{"compound": "amorphous indium zinc oxide with an atomic In:Zn ratio of 1:5", "system": "H atom (neighbours Zn at 1.71 Å (which has 3 O), Zn at 1.73 Å (4 O); nearest O at 2.61 and 2.62 Å) at an O vacancy with one H 2.1 Å away (charge 0; as H on metal; the missing O was bonded to 4 Zn; the metals nearest to the vacant site are Zn at 1.9 Å, Zn at 2.0 Å, Zn at 2.1 Å, Zn at 2.4 Å and Zn at 2.7 Å)", "method": "HSE06 on r2SCAN geometries", "remark": "not checked against measurements; a learned potential made the glass; it may ionize in a larger cell; this form is never the stable one in HSE06", "¹H Fermi contact hyperfine coupling [MHz]": 42.8, "¹H hyperfine interaction along the principal axis of weakest coupling [MHz]": 41.0, "principal ¹H hyperfine coupling constant of intermediate magnitude [MHz]": 41.1, "¹H A-tensor principal value (largest by absolute value) [MHz]": 46.4}